With r2SCAN, we obtain for Cd on Zn's site at the I2 stacking fault on (0001) in hexagonal ZnO in P6$_{3}$mc (in the q = 0 charge state) a Bader charge of Cd at the site nearest the fault plane of 1.20 e, a nearest-neighbour distance of Cd at the site closest to the fault plane of 2.161 Å, a Bader charge of Cd far from the fault of 1.22 e, a d$_{NN}$(Cd) far from the fault of 2.161 Å and a V$_{rel}$ (far from the fault) of 7.5 Å3.